{"compound": "NaAgF2", "space_group": "R-3m", "method": "DD-r2SCANH+SOC", "calculated minimum direct energy gap [eV]": 6.887}
{"compound": "NaBrF2", "space_group": "P63/mmc", "method": "PBE0-1/3+SOC", "calculated minimum direct energy gap [eV]": 4.657}
{"compound": "BaCaSnO4", "space_group": "Cmcm", "system": "fixed BaSrSnO4 cell", "method": "DFT-HSE06", "calculated minimum direct energy gap [eV]": 4.097}
{"compound": "ScAlO3 (scandium aluminate)", "space_group": "Pmn21", "method": "DFT-r2SCAN", "calculated minimum direct energy gap [eV]": 4.021}